Calculated properties

When gaseous Te(NH2)(NHtBu) (name: amido(tert-butylamido)tellurium) is calculated with binary-encounter-Bethe (BEB) theory on Hartree-Fock orbitals with an ωB97M-V threshold (remark: this method missed its lab check), the σ_max (total electron-impact ionization) is 20.0 Å². We ran LAK ΔSCF on r2SCAN geometries on a Ru atom (bonded to 1 O at 2.14 Å and 9 Ru at 2.58 to 2.81 Å; in the electrode's outer plane) in a stack of amorphous Al2O3 sandwiched between two Ru(0001) electrodes (remark: atoms' shifts narrowly missed their lab check; one small model of the interface; the stack has a lower, rebuilt form) and found that its Ru 3d BE shift vs. RuO4(g) (solid from E_F, gas from E_vac) is -15.44 eV and its Ru 3d core-level shift relative to the mean binding energy inside the electrode is -0.20 eV. We ran HSE06 ΔSCF on r2SCAN+rVV10 geometries on a Mo atom (bonded to 6 F, and to P of the surface) of intact adsorbed MoF6 on bare, unpassivated (110) InP (surface coverage 0.68 nm⁻²) (remark: its lab check passed, but had no case like this; its calibration, in a metal, may not carry over; less sure, as electrons probably drifted into a level that the hole pulls down; functionals disagree widely; less sure for a transition metal in a compound) and found that its Mo 3d5/2 core-level binding energy (CLBE, from the surface's pre-adsorption vacuum level, aligned to one measured peak) is 238.78 eV. We ran harmonic transition-state theory on optB88-vdW//rev-vdW-DF2 on CHCHCCHC* → CHCHCCH* + C* on the Mo/Si-terminated (110) facet of tetragonal MoSi2 (remark: the same calculation in rev-vdW-DF2 missed its lab check on barriers) and found that its log₁₀ of the forward rate constant k_f (s⁻¹) at 200 °C is -0.8, its log₁₀ of the forward rate constant k_f (s⁻¹) at 300 °C is 1.6, its log₁₀ of the forward rate constant k_f (s⁻¹) at 400 °C is 3.3 and its log10 k_b (s⁻¹ per site, unit coverages) at 300 °C is 0.7. When a Ga atom (bonded to 5 O; to 4 O without the defect; 2.40 Å from the defect) at interstitial H (charge -1; as a hydroxyl; nearest metals Ga at 2.4 Å, Ga at 2.4 Å, Ga at 2.5 Å, In at 2.6 Å and Ga at 3.1 Å) in amorphous In-Ga-O with In:Ga = 1:2 is calculated with r2SCAN meta-GGA (remark: such values missed their lab check; a learned potential made the glass; metals trap two of the electrons, and in HSE06 such forms are almost never as stable as charge +1; includes a lasting rearrangement of the glass), the ⁷¹Ga C_Q is -23.0 MHz and the EFG tensor asymmetry is 0.41. When I trapped at a vacancy of Ni in Ni3Si (space group Pm-3m) (I next to 11 Ni and 1 Si, one Si atom moved from its own site to a site of Ni) is calculated with r2SCAN meta-GGA, the nearest I–Ni separation is 2.44 Å, the nearest I–Si separation is 2.76 Å and the d(I–V_Si) with the vacancy at the nearest ideal Si site is 0.17 Å. We ran BEEF-vdW on rescaled rev-vdW-DF2 geometries on subsurface interstitial B under the Cu(100) surface (1.7 B atoms/nm², most stable site 2.15 to 4.3 Å deep) (remark: the same calculation in rev-vdW-DF2 missed its lab check on pure metals) and found that its reaction energy ΔE for BH3(g) → absorbed B + 3/2 H2(g) (ΔE < 0 exothermic) is 0.66 eV and its energy relative to the adsorbed state B* is 0.42 eV. When oxygen interstitial near the heterointerface of an amorphous HfO2 film on amorphous InGaZn4O7 (1.6 Å into the amorphous HfO2 from interface 2, bonded to 1 O at charge +2, bonded to 1 Hf + 1 In + 2 Zn at charge -2, Fermi level at the VBM of amorphous InGaZn4O7, against O2 molecules) is calculated with r2SCAN meta-GGA (remark: one site in one model; the defect moves or rebonds away from this site; its depth differs with its charge; not checked against measurements), the E_f (q = -1) is 2.12 eV and the E_f (q = -2) is 2.76 eV. When a free-standing (001) film of 6 cation layers cut from monoclinic (P21/c) Hf0.5Zr0.5O2 (Hf and Zr in alternate planes, 2×1 cell, bare, doped with 2 Y for Hf and 1 O vacancy per 53 Å² cell, dopants in the second cation layer at the face with the lower vacuum level before doping) is calculated with one-shot HSE06 on r2SCAN+rVV10 orbitals and geometries (remark: not checked against measurements; the k-mesh can miss a band edge), the ionisation potential at the surface with the higher vacuum level before doping is 8.88 eV, the IE at the face with the lower vacuum level in the undoped film is 9.00 eV, the EA of the face with the higher vacuum level before doping is 3.85 eV, the E_A at the face with the lower vacuum level prior to doping is 3.97 eV and the theoretical bandgap energy (counting any surface states) is 5.04 eV. When the aqueous conversion of [RuO2(C6H6O7)(H2O)] (trigonal bipyramidal, triplet, ligand bound by 1 alcohol O and 1 carboxyl O, protonated at carboxyl O ×2) to [RuO(C6H6O7)(OH)2(H2O)] (octahedral, singlet, ligand bound by 1 alcohol O and 1 carboxyl O, protonated at carboxyl O ×2) (balanced by liquid water; ligand, in any protonation state: citrate) is calculated with ωB97M-V/SMD//B3LYP-D4 with no outer waters (remark: not checked against measurements), the ΔG° at 25 °C is 18.6 kJ mol⁻¹. When the elementary step SiH3Cl* → SiH2Cl* + H* on the Cl-precovered (8.8 per nm²) Si-terminated RhSi(011) surface of MnP type, axes b < a < c (surface cell area 1.58 nm²) is calculated with r2SCAN+rVV10//rev-vdW-DF2 (remark: not checked against measurements; the layer rearranges into a higher form than its reference, and a lower one may exist; an adsorbed state may be short-lived), the reaction energy for separately adsorbed reactants and products is -0.96 eV. We ran ωB97M-V/SMD//B3LYP-D4 with 12 explicit outer waters and a learned potential's vibrations on the aqueous conversion of [Sn(C5H7O2)(OH)(H2O)] (seesaw, singlet, ligand bound by 2 carbonyl O) to [Sn(C5H7O2)(OH)] (trigonal pyramidal, singlet, ligand bound by 2 carbonyl O) (balanced by liquid water; ligand, in any protonation state: acetylacetonate) (remark: not checked against measurements; unsure by about 10 kJ/mol) and found that its ΔG° at 25 °C is 12.0 kJ mol⁻¹.